First-principles data

- surface reaction SiH₂I₂_ad → SiHI₂_ad + H_ad on Si-terminated WSi₂(112) (tetragonal phase) in the presence of 6.4 coadsorbed Br per nm², lateral cell area: 1.24 nm²: harmonic transition-state theory on r²SCAN+rVV10//rev-vdW-DF2 (remark: the same calculation in rev-vdW-DF2 missed its lab check on clean surfaces' barriers; the surface itself rearranges; the layer has a lower arrangement that the search missed; the layer rearranges into a higher form than its reference, and a lower one may exist) log₁₀ of the forward rate constant kf (s⁻¹) at 200 °C -6.2, log₁₀ of the forward rate constant kf (s⁻¹) at 300 °C -2.9, log₁₀ of the forward rate constant kf (s⁻¹) at 400 °C -0.6